formula, space group, method, result
FeNi3, "Pmmm, #47", r2SCAN, "electrons per atom (filled shells, Fe 3d) 6.6; band centre from the Fermi level (filled shells, Fe 3d) -3.33 eV; electrons per atom (filled shells, Ni 3d) 8.8; band centre from the Fermi level (filled shells, Ni 3d) -2.35 eV"
WO2(TeO3), Cc, r2SCAN, "electrons per atom (filled shells, O 2p) 4.9; band centre from the valence band top (filled shells, O 2p) -2.83 eV"